{"compound": "In2Ga3As5", "space_group": "Cm, #8", "system": "point defect Pb_In (site 1 of 2), 1 out of 6", "method": "vdW-DF-C09", "remark": "doubtful: it includes the strain energy of another functional's geometry", "energy of substitution [eV]": 1.18}
{"compound": "Sr2CuAsO6", "space_group": "Fm-3m", "system": "In substituting for As, 1 in 4", "method": "GGA-PBE", "remark": "doubtful: it includes the strain energy of another functional's geometry", "energy of substitution [eV]": 1.35}
{"compound": "TaWMo2S8", "space_group": "Pmm2, #25", "system": "point defect I_S (next to 1 Mo and 2 W), 1 out of 16", "method": "PET-OMat-S (machine-learned potential)", "remark": "doubtful: it includes the strain energy of another functional's geometry", "energy of substitution [eV]": 1.60}
{"compound": "PZT 50/50", "space_group": "P4mm, #99", "system": "point defect N_O (next to 1 Zr), 1 out of 18", "method": "r²SCAN+rVV10", "remark": "doubtful: it includes the strain energy of another functional's geometry", "energy of substitution [eV]": 5.46}
{"compound": "Ge4TeSe3", "space_group": "R3m, #160", "system": "point defect Bi_Te, 1 out of 4", "method": "PET-OMat-S (machine-learned potential)", "energy of substitution [eV]": 0.96}
{"compound": "ZnSnO3", "space_group": "R32", "system": "In substituting for Sn, 1 in 8", "method": "PET-OMat-S+D3(BJ) (machine-learned potential)", "energy of substitution [eV]": 1.40}
{"compound": "Cu", "space_group": "Fm-3m", "system": "Zn substituting for Cu, 1 in 27", "method": "GGA-PBE", "energy of substitution [eV]": -0.16}
{"compound": "silicon-I", "system": "point defect Sb_Si, 1 out of 54", "method": "SevenNet-0 (machine-learned potential)", "energy of substitution [eV]": 0.35}
{"compound": "titanium disilicide", "space_group": "C2/c, #15", "system": "point defect Al_Si (12-fold site), 1 out of 20", "method": "GGA-PBEsol", "energy of substitution [eV]": 0.25}
{"compound": "MgVAs2", "space_group": "P6_3/mmc, #194", "system": "point defect Ag_Mg, 1 out of 8", "method": "GGA-PBE", "energy of substitution [eV]": 1.68}
{"compound": "NdBi2O4Br", "space_group": "P4/mmm, #123", "system": "point defect Ge_Bi, 1 out of 8", "method": "GGA-PBEsol", "energy of substitution [eV]": 0.42}
{"compound": "PdTeSe", "space_group": "P3m1", "system": "I substituting for Se, 1 in 9", "method": "GGA-PBEsol", "energy of substitution [eV]": 0.39}
{"compound": "2H-silver aluminate", "system": "point defect F_O, 1 out of 16", "method": "GGA-PBEsol", "energy of substitution [eV]": 0.76}
{"compound": "Mg2ZnO3", "space_group": "P-3m1, #164", "system": "point defect Sb_Mg, biaxial ε∥ = +1.2% in (0001) ({111} in cubic indices), 1/8 substitution", "method": "GGA-PBEsol", "energy of substitution [eV]": 7.87}
{"compound": "Se", "space_group": "P3121", "system": "I substituting for Se, 1 in 27", "method": "PW91", "remark": "doubtful: it includes the strain energy of another functional's geometry", "energy of substitution [eV]": 0.94}
{"compound": "natrite (sodium carbonate)", "system": "point defect Al_C, 1 out of 8", "method": "GGA-PBEsol", "remark": "doubtful: it includes the strain energy of another functional's geometry", "energy of substitution [eV]": 1.22}